Formula; Space group; Case; Functional; Result
BGaP2; P-4m2; -; GGA-PBE; lowest optical phonon at the zone centre (negative if imaginary) 167.6 cm⁻¹
GeO6SnZn2; R3; (0001) biaxial strain, ε = -3%; GGA-PBE; "energy relative to the unstrained cell 24.45 meV/atom; mean in-plane stress, positive in tension -12.11 GPa"